Computed values

Compound; Space group; Case; Functional; Result
Sr2RuAgO6; R3; cesium-for-strontium substitution (Cs_Sr) (6-fold site), substituted fraction x = 1/8; PBEsol+DMFT; "maximum long-time d-shell magnetic moment in the paramagnetic phase 1.716 Bohr magnetons; max. d-shell μ_inst 2.240 Bohr magnetons"
(11-20) RuCoNi2 surface; R-3m; 3.8 Å thick; PBEsol+DMFT; "maximum long-time d-shell magnetic moment in the paramagnetic phase 1.489 Bohr magnetons; max. d-shell μ_inst 1.835 Bohr magnetons; quasi-particle mass in units of the bare band mass 3.069"
ordered FeGa0.25Al0.75; Pmmm; nickel-for-iron substitution (Ni_Fe) (next to 6 Al and 2 Ga), substituted fraction x = 1/16; PBEsol+DMFT; "maximum long-time d-shell magnetic moment in the paramagnetic phase 0.757 Bohr magnetons; max. d-shell μ_inst 1.808 Bohr magnetons"
L12 Fe3Pt; Pm-3m; -; PBEsol+DMFT; "maximum long-time d-shell magnetic moment in the paramagnetic phase 2.274 Bohr magnetons; max. d-shell μ_inst 2.642 Bohr magnetons"